## Ti6Ge2Si (space group P31m), As substituting for Si, 1 in 6
LDA results
density of states within about 0.4 eV of the Fermi energy: 0.719 states/eV per atom

## CoNi2Pt3 (space group No. 65), (0 1 0) slab, d_slab = 11.4 Å
PET-OMat-S (machine-learned potential) results
γ_surf: 2.18 J/m²